Simulation summary

O-covered Mo(110) (0.50 ML, threefold sites, 2×1), surface Mo atom (bonded to O, H and 10 Mo; 1.2 Å below the adsorbate-free surface's top heavy atom) beside the adsorbed product of the step SiH3(NiPr2) → SiH3* + NiPr2*, adsorbed at an areal density of 0.89/nm²; r2SCAN ΔSCF on r2SCAN+rVV10 geometries (remark: its lab check passed, but had no case like this; the product may have lower forms); Mo 3d5/2 binding energy (referenced to the Fermi level, calibrated to one measured line): 227.97 eV; E_B(Mo 3d5/2) − E_B(substrate Mo 3d5/2): 0.08 eV; Mo 3d5/2 BE shift from the substrate line (initial-state part only): 0.19 eV; Mo 3d5/2 core-level shift from the substrate line (final-state part only): -0.11 eV